At the DD-PBE0 on HSE06 geometries level, substitutional sulfur neighboring a silicon vacancy in diamond cubic elemental silicon (charge +1, spin 1/2, about Cs symmetry, nucleus: Si with 4 Si at 2.35 to 2.36 Å, 3.81 Å from the atom with the most spin) (remark: the isotropic part lacks core polarization) shows a ²⁹Si isotropic hyperfine coupling constant of -23.1 MHz and a ²⁹Si anisotropic HFCC A_aniso (A∥ = A_iso + 2A_aniso) of -4.74 MHz.